Calculated properties

Sc4SeTeS4, two-dimensional (2D) nanosheet by r2SCAN (remark: doubtful: it includes the strain energy of another functional's geometry) -> energy of mixing from Sc4SeTe5 and Sc4SeS5 as such sheets 45.74 meV/atom
Sc$_{4}$SeTe$_{2}$S$_{3}$, ultrathin sheet by r2SCAN (remark: doubtful: it includes the strain energy of another functional's geometry) -> energy of mixing from Sc4SeTe5 and Sc4SeS5 as such sheets 45.29 meV/atom